Relaxed structures from a DFT study of an O vacancy near the interface of Al2O3 on As-terminated In0.5Ga0.5As(001)

They can include metastable forms and reference structures, such as a clean host or a free molecule. Learned potentials proposed many of the starting structures, and made any amorphous part.

A reaction's end (Al58As56Ga24H6In24O80, charge +2), relaxed in r2SCAN:
248
Lattice="11.849 0 0 0 11.7451 0 -0.5169 -0.4714 31.2563" pbc="T T T"
As 4.059 4.684 0.128
As 0.548 6.479 0.163
As 8.219 7.761 0.187
As 0.924 0.672 0.252
As 7.899 2.077 0.268
As 10.621 4.706 0.355
H 5.14 5.727 0.361
As 9.658 9.751 0.603
As 3.709 9.49 0.882
In 6.15 8.829 1.451
In 0.011 2.714 1.593
In 5.628 2.954 1.595
Ga 2.41 5.732 1.624
Ga 8.546 0.048 1.732
Ga 8.975 5.935 1.774
In 11.695 8.521 1.765
Ga 2.539 11.565 1.827
As 3.818 7.593 2.595
As 4.106 1.355 3.043
As 7.335 4.442 2.983
As 10.051 1.47 3.095
As 1.406 4.216 3.239
As 1.216 10.149 3.303
As 7.33 10.257 3.258
As 10.139 7.256 3.432
Ga 2.834 2.816 4.63
Ga 8.652 2.899 4.572
Ga 2.699 8.739 4.617
In 5.648 -0.042 4.665
In 11.517 -0.004 4.697
In 5.897 5.758 4.707
Ga 8.737 8.79 4.734
In 11.7 5.674 4.78
As 1.426 1.379 6.084
As 7.309 1.425 6.059
As 9.997 4.27 6.143
As 4.154 4.358 6.051
As 1.45 7.232 6.121
As 4.09 10.174 6.088
As 7.317 7.355 6.153
As 10.05 10.227 6.206
Ga 2.754 -0.1 7.591
Ga 8.655 -0.04 7.603
In 11.664 2.823 7.602
In 5.754 2.88 7.6
Ga 2.789 5.789 7.596
Ga 8.675 5.796 7.611
In 11.692 8.715 7.621
In 5.684 8.777 7.653
As 4.14 1.381 9.031
As 1.411 4.329 9.029
As 10.056 1.368 9.051
As 7.319 4.351 9.081
As 4.134 7.224 9.061
As 10.047 7.26 9.057
As 1.422 10.193 9.08
As 7.318 10.241 9.07
Ga 2.775 2.855 10.507
Ga 8.718 2.86 10.51
In 11.626 5.755 10.539
Ga 2.77 8.674 10.539
Ga 8.687 8.757 10.548
In 5.744 -0.053 10.588
In 11.651 -0.092 10.553
In 5.698 5.783 10.594
As 1.391 1.43 11.963
As 7.366 1.455 12.005
As 10.08 4.245 12.02
As 4.122 4.268 12.038
As 1.368 7.218 11.985
As 7.314 7.271 11.992
As 4.187 10.103 11.961
As 10.076 10.196 12.026
Ga 2.792 -0.118 13.286
Ga 8.665 5.745 13.394
Ga 8.761 0.015 13.473
Ga 2.673 5.704 13.47
In -0.19 8.688 13.512
In -0.162 2.828 13.593
In 5.793 2.877 13.566
In 5.756 8.687 13.587
As 4.138 1.268 14.776
As 1.438 10.286 14.798
As 4.017 7.145 14.905
As 9.978 7.161 14.864
As 7.419 10.303 14.877
As 7.331 4.451 15.041
As 10.138 1.365 15.123
As 1.399 4.278 15.123
Ga 8.786 8.804 16.306
Ga 2.858 8.883 16.257
In 5.625 -0.18 16.365
Ga 2.79 2.542 16.41
Ga 8.715 2.955 16.458
In 11.534 5.8 16.482
In -0.075 -0.208 16.611
In 5.521 5.745 16.565
As 0.77 7.994 17.477
As 6.597 7.985 17.502
H 8.434 0.333 17.688
As 7.332 1.376 17.737
As 4.583 3.527 17.728
As 2.142 0.589 17.789
As 10.655 9.484 17.908
As 4.68 9.613 17.851
As 10.021 4.487 18.225
H 1.105 7.717 18.929
Al 3.041 3.944 19.436
O 9.594 -0.255 19.702
O 1.439 4.649 19.739
Al -0.121 3.714 19.841
O 6.907 5.881 19.806
Al 6.945 7.82 19.902
O 0.033 1.915 19.973
Al 8.666 5.697 19.962
Al 1.607 1.003 20.119
Al 7.483 1.726 20.17
O 6.944 9.588 20.193
O 4.509 0.318 20.331
O 8.803 7.474 20.383
Al 10.406 1.029 20.46
O 9.15 2.319 20.493
O 3.848 5.161 20.547
Al 8.338 10.648 20.497
Al 5.631 10.794 20.624
O 2.784 2.486 20.663
O 6.118 2.774 20.695
Al 4.531 1.931 20.773
O 7.129 0.149 20.925
Al 5.51 5.714 20.865
Al 2.153 5.837 21.044
O 5.485 7.482 21.093
O 1.202 -0.189 21.329
O 11.176 3.862 21.543
O 2.645 7.509 21.48
O 8.766 4.943 21.587
O 0.413 6.349 21.615
Al 9.853 8.227 21.67
O -0.291 8.829 21.914
O 9.153 9.867 21.863
Al 9.372 3.309 21.985
Al 4.186 8.272 22.021
O 4.745 10.003 22.035
O 10.519 0.697 22.233
O 6.262 5.094 22.398
Al 0.646 10.345 22.412
O 4.461 2.611 22.508
Al 6.217 3.297 22.459
O 2.043 4.745 22.492
Al 1.076 7.753 22.526
O 7.83 2.535 22.642
Al 0.228 4.928 22.636
Al 2.752 3.168 22.691
Al 7.948 5.851 22.922
O 9.255 7.159 22.987
O 1.272 2.415 23.243
O 1.859 9.309 23.191
Al 9.745 10.89 23.178
Al 11.458 1.797 23.29
O 10.166 2.974 23.602
Al 4.837 10.963 23.584
O 5.94 0.721 23.762
O 4.124 7.704 23.751
O 11.393 10.742 23.837
O 8.503 0.04 24.016
O 3.567 0.466 24.136
Al 7.516 1.504 24.053
O 7.075 7.005 24.242
O 6.163 3.113 24.335
O -0.374 5.162 24.324
Al 4.67 1.903 24.429
O 8.344 4.815 24.379
O 6.148 9.988 24.394
O 9.022 9.438 24.534
O 3.256 3.235 24.594
Al 8.755 7.72 24.608
Al 2.678 8.571 24.604
H -0.22 8.259 24.746
Al 5.405 7.139 24.815
O 0.064 1.343 24.94
Al 10.007 4.212 24.884
O 3.798 9.947 24.9
H 11.096 8.734 24.988
Al 7.723 10.487 24.966
Al 6.712 4.609 25.122
Al 1.574 2.332 25.168
Al 0.83 6.278 25.168
O 5.111 5.436 25.279
Al -0.121 -0.286 25.422
Al 3.024 -0.338 25.697
Al 3.564 4.571 25.766
O 7.941 1.614 25.874
O 2.439 5.879 25.883
O 9.469 7.002 25.981
Al 5.348 9.841 26.018
O 1.352 10.697 25.99
O 2.481 1.245 26.294
O 4.978 1.863 26.263
O 1.076 3.568 26.259
O 5.333 8.078 26.343
O 2.148 8.346 26.3
O 9.969 3.385 26.372
O 10.418 0.134 26.598
O 7.102 10.306 26.615
Al 9.561 1.766 26.745
Al 6.581 2.285 26.758
O 6.832 4.05 26.77
O 0.247 6.644 27.023
O 4.359 10.996 26.987
Al 10.486 7.6 27.22
O 11.133 9.255 27.349
O 3.598 3.794 27.401
Al 2.19 6.885 27.45
Al 1.128 9.507 27.379
Al 3.541 1.984 27.502
Al 1.07 3.528 27.97
Al 5.238 7.561 28.055
Al 10.674 10.859 28.052
O 3.865 6.467 28.219
Al 7.696 10.025 28.26
O 6.89 1.96 28.438
Al 6.765 4.766 28.365
O 6.609 6.512 28.4
O 8.354 8.457 28.364
O 0.543 11.053 28.471
O 9.388 1.954 28.572
O 1.737 5.219 28.583
O 1.881 2.058 28.66
O 11.357 4.079 28.679
O 1.824 8.37 28.683
O 9.059 11.111 28.746
Al 4.754 11.156 28.729
O 10.239 6.74 28.762
O 4.432 1.27 28.917
Al 3.63 4.814 28.9
O 8.41 4.864 28.943
Al -0.053 5.812 28.857
O 4.726 9.028 28.918
Al 8.398 6.82 29.009
Al 9.7 3.647 29.106
O 6.544 11.118 29.088
Al 7.999 0.781 29.246
O 5.419 4.042 29.237
Al 1.631 0.399 29.414
O 3.048 10.921 29.445
Al 5.652 2.3 29.678
Al 3.09 9.129 29.657
H 9.52 9.47 30.418

A reaction's end (Al58As56Ga24H6In24O80, charge +2), relaxed in r2SCAN:
248
Lattice="11.849 0 0 0 11.7451 0 -0.5169 -0.4714 31.2563" pbc="T T T"
As 0.877 0.699 0.203
As 7.97 2.095 0.211
As 4.204 4.723 0.255
As 8.026 7.81 0.303
H 5.326 5.736 0.422
As 3.38 9.297 0.532
As 0.82 6.685 0.578
As 9.581 9.73 0.647
As 10.727 4.978 0.665
In 0.032 2.724 1.606
In 5.697 8.793 1.594
Ga 2.622 11.436 1.58
Ga 8.514 0.053 1.743
In 5.718 2.964 1.725
Ga 8.901 6.058 1.937
Ga 2.718 5.751 1.962
In 11.656 8.684 1.982
As 4.092 1.299 2.992
As 10.087 1.427 3.112
As 7.391 4.437 3.14
As 4.204 7.251 3.247
As 7.232 10.231 3.201
As 1.443 4.165 3.303
As 1.408 10.185 3.346
As 10.103 7.341 3.571
Ga 8.713 2.872 4.614
In 11.6 -0.059 4.704
In 5.649 -0.033 4.664
Ga 2.86 2.741 4.683
In 5.741 5.76 4.739
Ga 2.809 8.69 4.733
In 11.721 5.68 4.798
Ga 8.624 8.822 4.806
As 7.327 1.407 6.088
As 1.435 1.346 6.154
As 4.174 4.232 6.165
As 10.038 4.268 6.185
As 1.45 7.223 6.186
As 7.292 7.28 6.199
As 4.14 10.197 6.175
As 10.042 10.237 6.215
Ga 8.675 -0.037 7.623
In 11.691 2.823 7.635
Ga 2.801 5.734 7.615
Ga 8.687 5.798 7.628
In 11.665 8.704 7.637
Ga 2.773 -0.114 7.652
In 5.775 2.816 7.667
In 5.721 8.747 7.69
As 4.157 1.346 9.117
As 10.07 1.373 9.085
As 1.425 4.312 9.092
As 7.339 4.335 9.11
As 4.133 7.207 9.083
As 10.053 7.246 9.104
As 1.416 10.167 9.112
As 7.348 10.23 9.106
Ga 2.795 2.844 10.549
Ga 8.734 2.863 10.531
In 5.764 -0.092 10.626
In 11.662 -0.096 10.564
In 11.638 5.748 10.564
In 5.712 5.776 10.593
Ga 2.774 8.654 10.552
Ga 8.704 8.751 10.574
As 1.401 1.416 11.998
As 7.381 1.449 12.027
As 1.376 7.213 12.02
As 7.316 7.267 12.017
As 4.188 10.08 11.999
As 10.088 4.247 12.057
As 4.137 4.282 12.074
As 10.094 10.198 12.059
Ga 2.802 -0.127 13.308
Ga 8.672 5.754 13.405
Ga 8.774 0.019 13.478
Ga 2.688 5.719 13.491
In -0.17 8.695 13.528
In -0.148 2.826 13.6
In 5.811 2.88 13.563
In 5.761 8.676 13.606
As 4.154 1.277 14.786
As 1.452 10.287 14.844
As 9.985 7.173 14.88
As 7.432 10.306 14.889
As 4.018 7.157 14.958
As 10.148 1.369 15.137
As 1.408 4.286 15.137
As 7.338 4.458 15.059
Ga 8.812 8.824 16.309
Ga 2.86 8.891 16.311
In 5.648 -0.168 16.358
Ga 2.797 2.566 16.388
Ga 8.723 2.954 16.438
In 11.551 5.819 16.476
In -0.083 -0.197 16.621
In 5.537 5.747 16.576
As 0.765 8.005 17.519
As 6.61 8.004 17.488
H 8.451 0.353 17.735
As 7.347 1.395 17.742
As 2.132 0.642 17.779
As 4.592 3.515 17.753
As 10.656 9.496 17.942
As 4.72 9.647 17.899
As 10.021 4.522 18.233
H 1.082 7.694 18.969
Al 3.013 3.947 19.402
O 1.424 4.675 19.749
O 9.624 -0.245 19.773
O 6.916 5.863 19.763
Al -0.165 3.783 19.869
Al 8.665 5.697 19.931
Al 6.96 7.838 19.856
O -0.01 2 19.985
Al 1.569 1.101 20.055
Al 7.463 1.76 20.154
O 6.966 9.601 20.187
O 4.483 0.37 20.332
O 8.782 7.47 20.394
Al 10.411 1.063 20.503
O 9.137 2.34 20.525
Al 8.328 10.677 20.518
Al 5.603 10.814 20.497
O 3.845 5.139 20.553
Al 4.497 1.986 20.745
O 2.728 2.53 20.704
O 6.097 2.813 20.706
Al 5.516 5.707 20.805
O 7.104 0.176 20.89
Al 2.173 5.82 21.015
O 5.507 7.478 21.018
O 1.121 -0.064 21.258
O 2.679 7.534 21.271
O 11.172 3.902 21.624
O 8.752 4.974 21.583
O 0.414 6.408 21.588
Al 9.842 8.246 21.631
O -0.308 8.923 21.775
Al 4.211 8.307 21.869
O 9.126 9.864 21.891
Al 9.333 3.346 21.995
O 4.743 10.025 21.951
Al 1.136 7.923 22.162
O 10.507 0.741 22.3
Al 0.605 10.456 22.305
Al 6.18 3.341 22.45
O 6.251 5.142 22.378
O 4.41 2.649 22.516
O 2.006 4.78 22.508
O 7.798 2.571 22.645
Al 2.697 3.184 22.676
Al 0.222 5.032 22.658
Al 7.924 5.927 22.872
O 1.922 9.439 22.888
O 9.349 7.149 22.984
Al 9.744 10.84 23.22
Al 11.399 1.88 23.331
O 1.24 2.421 23.346
Al 4.812 10.975 23.505
O 4.123 7.733 23.604
O 5.901 0.729 23.697
O 10.085 3.026 23.662
H 1.498 7.262 23.707
O 11.434 10.722 23.816
O 8.451 -0.019 23.981
Al 7.484 1.453 23.964
O 3.546 0.472 24.102
O 7.12 7.11 24.172
O 6.09 3.157 24.298
Al 2.628 8.61 24.298
O 6.082 9.962 24.341
Al 4.643 1.923 24.389
O 8.283 4.883 24.357
O -0.332 5.121 24.403
O 3.183 3.319 24.636
Al 8.852 7.689 24.618
O 9.058 9.415 24.559
Al 5.426 7.23 24.7
Al 9.893 4.311 24.868
O 3.698 9.914 24.88
Al 7.68 10.409 24.918
O -0.088 1.447 25.054
Al 6.662 4.623 25.081
Al 1.541 2.389 25.217
O 5.125 5.528 25.203
Al -0.116 -0.27 25.381
Al 3.024 -0.291 25.669
O 7.944 1.665 25.74
H 0.976 7.713 25.687
Al 3.672 4.639 25.787
Al 0.73 5.316 25.837
O 1.589 8.448 25.765
O 9.608 6.875 25.943
O 2.418 5.862 25.99
Al 5.294 9.837 25.985
O 1.358 10.822 26.018
O 4.986 1.862 26.203
O 2.471 1.324 26.265
O 5.293 8.064 26.274
O 10.322 -0.07 26.45
O 9.897 3.431 26.399
O 0.936 3.645 26.399
Al 9.585 1.593 26.499
O 7.047 10.312 26.552
Al 6.586 2.286 26.706
O 6.811 4.062 26.716
O 4.378 11.088 26.868
O 0.27 6.51 27.057
Al 10.546 7.4 27.311
O 11.088 9.108 27.327
Al 1.031 9.542 27.289
O 3.697 3.808 27.37
Al 3.569 2.02 27.48
Al 2.108 6.623 27.77
Al 5.245 7.556 28.012
Al 10.569 10.732 27.988
Al 1.049 3.584 28.243
Al 9.666 3.578 28.215
Al 7.584 10.07 28.228
O 9.444 1.821 28.275
O 3.902 6.435 28.277
O 1.984 8.394 28.315
O 8.177 8.494 28.324
O 6.943 1.997 28.374
Al 6.815 4.721 28.355
O 6.603 6.465 28.402
O 0.419 11 28.405
O 1.84 2.05 28.634
Al 4.737 11.24 28.627
O 1.914 5.06 28.725
O 4.769 9.112 28.725
O 9.005 11.069 28.698
O 11.262 4.1 28.779
O 8.476 4.681 28.831
O 4.464 1.33 28.875
O 10.053 6.75 28.906
Al 3.752 4.753 28.982
O 6.499 11.211 29.015
O 2.977 10.99 29.146
Al 8.039 0.801 29.193
O 5.478 4.016 29.245
Al 8.221 6.989 29.166
Al 1.534 0.371 29.349
Al 3.126 9.222 29.486
Al 5.731 2.275 29.697
Al 10.92 5.518 29.87
H 9.511 9.413 30.471

A reaction's end (Al58As56Ga24H6In24O80, charge +2), relaxed in r2SCAN:
248
Lattice="11.849 0 0 0 11.7451 0 -0.5169 -0.4714 31.2563" pbc="T T T"
As 0.896 0.729 0.189
As 7.958 2.131 0.205
As 4.188 4.778 0.176
H 5.312 5.789 0.349
As 8.054 7.82 0.276
As 10.742 5.01 0.622
As 0.834 6.709 0.578
As 9.592 9.749 0.634
As 3.451 9.387 0.652
In 0.033 2.755 1.581
In 5.765 8.807 1.627
Ga 2.643 11.513 1.616
Ga 8.531 0.075 1.739
In 5.71 3.019 1.689
Ga 2.74 5.768 1.946
Ga 8.92 6.082 1.918
In 11.67 8.718 1.974
As 4.112 1.353 3.004
As 10.101 1.452 3.104
As 7.398 4.464 3.123
As 4.227 7.256 3.245
As 7.276 10.253 3.223
As 1.457 4.182 3.287
As 1.411 10.219 3.35
As 10.125 7.357 3.56
Ga 8.715 2.889 4.6
In 5.663 -0.017 4.659
In 11.596 -0.043 4.71
Ga 2.864 2.768 4.689
In 5.751 5.765 4.743
Ga 2.819 8.703 4.718
In 11.735 5.692 4.787
Ga 8.651 8.827 4.816
As 7.34 1.419 6.087
As 1.442 1.358 6.154
As 4.184 4.243 6.177
As 10.047 4.278 6.175
As 1.464 7.231 6.18
As 7.306 7.285 6.201
As 4.15 10.207 6.167
As 10.056 10.245 6.23
Ga 2.778 -0.111 7.649
Ga 8.679 -0.032 7.628
In 11.692 2.829 7.633
Ga 2.807 5.742 7.618
Ga 8.696 5.798 7.629
In 11.679 8.703 7.641
In 5.781 2.814 7.671
In 5.727 8.751 7.684
As 4.165 1.34 9.12
As 10.075 1.374 9.089
As 1.43 4.312 9.093
As 7.349 4.331 9.113
As 4.142 7.21 9.086
As 10.064 7.243 9.107
As 1.428 10.165 9.116
As 7.352 10.228 9.11
Ga 2.797 2.837 10.548
Ga 8.736 2.856 10.54
In 5.765 -0.102 10.633
In 11.665 -0.104 10.564
In 11.641 5.74 10.57
In 5.715 5.768 10.593
Ga 2.78 8.648 10.561
Ga 8.708 8.744 10.574
As 1.404 1.405 12
As 7.384 1.435 12.037
As 1.383 7.198 12.029
As 7.321 7.255 12.019
As 4.192 10.07 12.013
As 10.091 4.237 12.068
As 4.141 4.271 12.075
As 10.098 10.187 12.061
Ga 2.798 -0.14 13.316
Ga 8.671 5.742 13.413
Ga 8.775 -0.001 13.486
Ga 2.691 5.697 13.5
In -0.172 8.676 13.531
In -0.145 2.809 13.606
In 5.804 2.864 13.567
In 5.763 8.652 13.613
As 4.148 1.261 14.798
As 1.451 10.262 14.848
As 9.986 7.156 14.893
As 7.437 10.278 14.897
As 4.024 7.128 14.971
As 10.154 1.346 15.142
As 7.336 4.436 15.066
As 1.413 4.258 15.153
Ga 8.81 8.798 16.331
Ga 2.86 8.865 16.316
In 5.64 -0.202 16.353
Ga 2.785 2.521 16.416
Ga 8.722 2.929 16.437
In 11.55 5.79 16.482
In -0.086 -0.232 16.627
In 5.544 5.72 16.594
As 0.771 7.972 17.53
As 6.602 7.983 17.514
H 8.442 0.318 17.704
As 7.342 1.362 17.726
As 2.127 0.589 17.8
As 4.569 3.484 17.793
As 4.709 9.627 17.907
As 10.663 9.464 17.962
As 10.011 4.488 18.233
H 1.097 7.665 18.981
Al 2.984 3.957 19.42
O 9.586 -0.275 19.739
O 1.393 4.669 19.782
O 6.892 5.867 19.795
Al -0.175 3.728 19.864
Al 8.649 5.678 19.929
Al 6.938 7.817 19.89
O -0.002 1.938 19.999
Al 1.584 1.038 20.089
Al 7.465 1.718 20.134
O 6.939 9.573 20.216
O 4.478 0.358 20.321
O 8.782 7.447 20.4
Al 10.396 1.015 20.477
O 9.135 2.296 20.516
Al 8.31 10.644 20.518
Al 5.579 10.79 20.519
O 3.818 5.152 20.562
Al 4.513 1.993 20.668
O 2.713 2.509 20.7
O 6.127 2.8 20.674
Al 5.491 5.707 20.839
O 7.093 0.149 20.897
Al 2.148 5.819 21.058
O 5.48 7.47 21.088
O 1.201 -0.123 21.327
O 2.654 7.52 21.402
O 11.148 3.862 21.604
O 8.747 4.935 21.57
Al 9.863 8.22 21.631
O 0.412 6.383 21.687
O -0.28 8.89 21.839
O 9.139 9.836 21.872
Al 9.327 3.302 21.979
Al 4.188 8.287 21.979
O 4.712 10.01 21.979
O 10.524 0.664 22.259
Al 1.127 7.875 22.337
Al 6.179 3.313 22.426
O 6.252 5.117 22.387
Al 0.647 10.412 22.381
O 4.431 2.622 22.458
O 2.015 4.733 22.521
O 7.79 2.543 22.642
Al 2.699 3.114 22.623
Al 0.215 4.942 22.658
Al 7.94 5.901 22.859
O 9.346 7.125 22.976
O 1.879 9.37 23.117
Al 9.762 10.818 23.195
Al 11.409 1.784 23.319
O 1.214 2.416 23.31
Al 4.822 10.954 23.527
O 10.079 2.917 23.641
O 5.912 0.704 23.726
O 4.092 7.718 23.723
O 11.425 10.711 23.836
H 1.443 7.239 23.924
O 8.489 -0.022 23.975
Al 7.498 1.43 23.967
O 3.538 0.475 24.091
O 7.137 7.057 24.195
O 6.068 3.16 24.281
O 8.3 4.836 24.326
O 6.146 9.942 24.325
Al 4.649 1.897 24.365
O 11.438 5.06 24.367
O 9.086 9.396 24.536
O 3.211 3.194 24.575
Al 8.87 7.671 24.613
Al 2.65 8.649 24.586
H 2.405 6.251 24.651
Al 5.461 7.248 24.748
Al 9.874 4.205 24.829
O 3.807 9.969 24.871
Al 7.73 10.404 24.91
O -0.028 1.38 25.035
Al 6.671 4.63 25.038
Al 1.545 2.348 25.192
O 5.124 5.527 25.19
Al -0.096 -0.325 25.409
O 2.364 5.639 25.42
Al 3.053 -0.293 25.671
O 7.927 1.659 25.746
Al 3.737 4.511 25.661
Al 0.625 5.303 25.789
O 1.405 10.66 25.908
O 9.618 6.899 25.955
Al 5.365 9.883 25.986
O 4.962 1.894 26.2
O 2.438 1.28 26.293
O 5.39 8.119 26.293
O 2.147 8.229 26.256
O 9.9 3.401 26.392
O 0.942 3.65 26.353
O 10.327 -0.059 26.454
Al 9.552 1.578 26.538
O 7.102 10.367 26.547
Al 6.569 2.302 26.703
O 6.813 4.08 26.681
O 4.41 11.103 26.883
O 0.313 6.512 27.001
O 3.635 3.845 27.288
Al 10.613 7.43 27.271
O 11.165 9.137 27.309
Al 1.142 9.509 27.325
Al 3.539 2.041 27.485
Al 2.067 6.943 27.709
Al 5.237 7.627 28.015
Al 10.62 10.749 27.991
O 3.857 6.525 28.103
Al 9.66 3.619 28.212
Al 1.065 3.666 28.192
Al 7.631 10.094 28.225
O 9.421 1.859 28.302
Al 6.788 4.768 28.308
O 8.178 8.505 28.324
O 0.475 11.095 28.32
O 6.932 2.039 28.376
O 6.57 6.504 28.406
O 1.866 2.138 28.625
O 1.897 5.194 28.582
Al 4.746 11.256 28.641
O 11.27 4.14 28.745
O 1.818 8.479 28.661
O 9.044 11.096 28.703
O 8.464 4.768 28.772
O 4.72 9.149 28.773
O 4.465 1.361 28.862
Al 3.7 4.862 28.859
O 10.105 6.788 28.871
O 6.524 11.229 29.003
Al 8.252 6.968 29.116
Al 8.023 0.822 29.2
O 5.421 4.068 29.155
O 2.988 11.052 29.182
Al 1.547 0.44 29.335
Al 3.106 9.303 29.616
Al 5.702 2.342 29.68
Al 10.99 5.575 29.837
H 9.533 9.433 30.462

A reaction's end (Al58As56Ga24H6In24O80, charge +2), relaxed in r2SCAN:
248
Lattice="11.849 0 0 0 11.7451 0 -0.5169 -0.4714 31.2563" pbc="T T T"
As 7.942 2.12 0.224
As 4.094 4.753 0.15
As 8.282 7.769 0.208
As 0.918 0.729 0.272
H 5.181 5.798 0.348
As 10.594 4.845 0.384
As 0.57 6.546 0.406
As 9.679 9.793 0.608
As 3.721 9.523 0.893
In 6.19 8.884 1.404
In -0.025 2.825 1.564
In 5.681 3.007 1.597
Ga 8.566 0.108 1.729
Ga 2.497 5.776 1.737
Ga 2.562 11.632 1.824
Ga 9.045 5.985 1.886
In 11.688 8.657 1.879
As 3.88 7.655 2.652
As 4.137 1.413 3.045
As 7.356 4.495 3.022
As 10.069 1.526 3.1
As 7.346 10.303 3.245
As 1.429 4.23 3.271
As 1.273 10.243 3.359
As 10.152 7.352 3.526
Ga 8.664 2.939 4.591
In 5.669 0 4.661
In 11.526 0.066 4.721
Ga 2.856 2.849 4.658
In 5.895 5.805 4.725
Ga 2.733 8.792 4.657
In 11.73 5.717 4.796
Ga 8.729 8.87 4.783
As 1.443 1.426 6.118
As 7.318 1.463 6.076
As 4.165 4.4 6.08
As 1.469 7.28 6.145
As 4.119 10.231 6.116
As 10.014 4.316 6.156
As 7.318 7.4 6.176
As 10.061 10.297 6.238
Ga 2.765 -0.06 7.616
Ga 8.661 0.014 7.631
In 5.764 2.917 7.617
In 11.673 2.871 7.621
Ga 2.799 5.831 7.62
Ga 8.684 5.838 7.622
In 11.697 8.758 7.633
In 5.693 8.817 7.679
As 4.149 1.421 9.054
As 10.066 1.416 9.076
As 1.418 4.37 9.053
As 7.33 4.388 9.095
As 4.142 7.264 9.085
As 10.054 7.3 9.07
As 1.429 10.228 9.099
As 7.329 10.281 9.093
Ga 2.778 2.89 10.525
Ga 8.722 2.9 10.53
In 11.653 -0.059 10.567
In 5.746 -0.022 10.605
In 5.703 5.814 10.607
In 11.624 5.79 10.553
Ga 2.771 8.706 10.557
Ga 8.693 8.79 10.564
As 1.392 1.459 11.979
As 7.37 1.485 12.02
As 10.081 4.282 12.041
As 1.367 7.248 12
As 7.318 7.3 12.008
As 4.189 10.132 11.979
As 10.081 10.226 12.044
As 4.125 4.302 12.055
Ga 2.788 -0.095 13.298
Ga 8.661 5.773 13.415
Ga 8.758 0.039 13.485
Ga 2.67 5.734 13.482
In -0.193 8.709 13.528
In -0.166 2.853 13.605
In 5.791 2.902 13.574
In 5.755 8.709 13.599
As 4.137 1.29 14.781
As 1.436 10.304 14.811
As 4.014 7.169 14.921
As 9.976 7.185 14.887
As 7.418 10.322 14.891
As 10.132 1.387 15.133
As 1.395 4.303 15.134
As 7.323 4.472 15.055
Ga 8.784 8.826 16.325
Ga 2.851 8.901 16.275
In 5.615 -0.165 16.368
Ga 2.787 2.566 16.405
Ga 8.702 2.968 16.463
In 11.528 5.813 16.5
In -0.086 -0.192 16.614
In 5.507 5.758 16.577
As 0.766 8.007 17.496
As 6.589 7.999 17.511
H 8.425 0.342 17.698
As 7.321 1.383 17.74
As 4.573 3.535 17.741
As 2.133 0.613 17.776
As 10.654 9.502 17.93
As 4.68 9.632 17.869
As 9.995 4.485 18.225
H 1.108 7.737 18.949
Al 2.997 3.918 19.429
O 9.567 -0.278 19.728
O 1.388 4.623 19.719
Al -0.166 3.68 19.835
O 6.875 5.873 19.803
Al 6.918 7.808 19.907
O -0.005 1.888 19.97
Al 8.634 5.68 19.957
Al 1.581 0.992 20.098
Al 7.446 1.707 20.168
O 6.921 9.569 20.218
O 4.478 0.309 20.344
O 8.781 7.453 20.385
Al 10.378 1.007 20.486
O 9.113 2.291 20.514
O 3.795 5.141 20.54
Al 8.309 10.629 20.523
Al 5.597 10.776 20.616
O 2.737 2.462 20.664
O 6.082 2.752 20.712
Al 4.487 1.921 20.787
Al 5.464 5.704 20.848
O 7.099 0.133 20.935
Al 2.088 5.804 21.029
O 5.443 7.469 21.092
O 1.188 -0.21 21.296
O 2.623 7.447 21.537
O 11.12 3.808 21.551
O 8.753 4.931 21.585
O 0.352 6.358 21.59
Al 9.859 8.201 21.651
O -0.291 8.828 21.908
O 9.142 9.831 21.869
Al 9.334 3.291 21.996
Al 4.159 8.266 22.042
O 4.729 9.996 22.046
O 10.5 0.684 22.265
O 1.888 4.651 22.433
O 6.268 5.092 22.37
Al 0.669 10.326 22.39
O 4.404 2.618 22.512
Al 6.178 3.295 22.463
Al 0.123 4.943 22.598
Al 1.046 7.737 22.558
O 7.798 2.538 22.655
Al 2.678 3.124 22.717
Al 7.928 5.855 22.905
O 9.268 7.131 22.977
H 4.303 5.24 23.219
H 3.62 5.515 23.219
O 1.891 9.302 23.173
Al 9.763 10.819 23.192
Al 11.401 1.783 23.341
O 1.246 2.298 23.321
Al 4.838 10.974 23.586
O 5.913 0.743 23.743
O 10.114 2.973 23.661
O 4.145 7.758 23.792
O 11.426 10.698 23.827
O 8.51 -0.01 24.003
Al 7.512 1.439 23.996
O 3.556 0.487 24.142
O 7.085 7.023 24.241
O 6.084 3.165 24.321
O 11.435 5.167 24.297
Al 4.636 1.932 24.427
O 8.318 4.826 24.381
O 6.173 10.012 24.404
O 9.076 9.403 24.541
O 3.198 3.246 24.62
Al 8.797 7.687 24.605
Al 2.713 8.633 24.618
Al 9.974 4.275 24.886
Al 5.427 7.182 24.854
O 3.832 9.994 24.904
O -0.088 1.356 25.04
Al 7.764 10.437 24.981
Al 6.689 4.617 25.124
Al 0.81 6.328 25.09
Al 1.512 2.326 25.218
Al -0.126 -0.343 25.41
O 5.137 5.487 25.375
Al 3.04 -0.311 25.707
O 7.935 1.632 25.782
Al 3.568 4.595 25.767
O 2.418 5.874 25.814
O 9.529 6.94 25.96
Al 5.376 9.877 26.034
O 1.373 10.696 25.965
O 2.452 1.251 26.315
O 4.95 1.9 26.265
O 0.951 3.547 26.288
O 2.245 8.38 26.313
O 9.868 3.434 26.435
O 5.368 8.119 26.373
O 10.334 -0.023 26.517
Al 9.58 1.632 26.561
O 7.14 10.312 26.627
Al 6.577 2.273 26.724
O 6.851 4.032 26.757
O 0.301 6.728 26.796
O 4.378 11.026 26.994
Al 10.6 7.528 27.181
O 11.162 9.222 27.286
O 3.507 3.816 27.417
Al 2.117 6.873 27.411
Al 1.147 9.5 27.359
Al 3.513 1.996 27.531
Al 1.081 3.572 27.991
Al 10.654 10.791 28.023
Al 5.207 7.564 28.069
O 3.83 6.462 28.185
O 9.39 1.9 28.347
Al 9.694 3.677 28.257
Al 6.761 4.79 28.339
Al 7.703 10.004 28.286
O 6.895 1.932 28.395
O 6.593 6.526 28.442
O 8.389 8.442 28.358
O 0.511 11.066 28.435
O 1.657 5.274 28.633
O 1.876 2.077 28.673
O 11.342 4.05 28.716
O 8.471 4.876 28.749
O 1.784 8.369 28.679
Al 4.744 11.152 28.746
O 10.344 6.72 28.761
O 9.072 11.087 28.765
O 4.432 1.275 28.925
Al 3.626 4.838 28.919
O 4.688 9.029 28.931
Al 8.453 6.815 29.003
O 6.538 11.096 29.09
Al 8.047 0.799 29.194
O 5.424 4.032 29.199
Al -0.091 5.708 29.268
Al 1.591 0.407 29.41
O 3.012 10.927 29.425
Al 5.68 2.291 29.656
Al 3.046 9.132 29.656
H 9.617 9.483 30.442
